Simulation summary

crystal, system, theory, remark, mean ICOHP of the intact back bonds to Ge before the modification (surface Ge bonded to 1 F of the added atoms) [eV], mean ICOHP of the intact back bonds to Ge after the modification (surface Ge bonded to 1 F of the added atoms) [eV]
"initially bare Ge(100), with buckled dimers (p(2×2)), after adsorbing 7.8 F per nm²", 1.28 nm² cell, r²SCAN+rVV10, "a rebuilt layer, which a real surface needn't reach; from a provisional projection", -4.95, -5.01